DFT results

crystal; symmetry; system; functional; remark; result
Zn2Sn2As3N; C2; interstitial B; r2SCAN; -; "binding energy of one added B atom -0.89 eV; volume that one added B atom takes up 25.0 Å³; change of the cell's net moment with one B atom added 0.96 μB"
Ti3SiN; #63; B interstitial (B(i)); r2SCAN; -; "binding energy of one added B atom -1.45 eV; volume that one added B atom takes up 8.8 Å³; change of the cell's net moment with one B atom added 0.00 μB"
MoN2; P-6m2; interstitial B; r2SCAN; with the framework broken; binding energy of one added B atom -4.20 eV
Hg4BeSe5; I-4; interstitial B; r2SCAN+rVV10; may include the filling of a band; binding energy of one added B atom -2.27 eV